Calculated properties

When Fe4CoNi15 (P4/mmm, no. 123) is calculated with DFT (PBEsol), the energy of formation is -0.06 eV per atom.
When the (110) surface of CaYIr (F-43m) (11.9 Å film) is calculated with HSE06 hybrid DFT, the calculated band gap is 0.00 eV.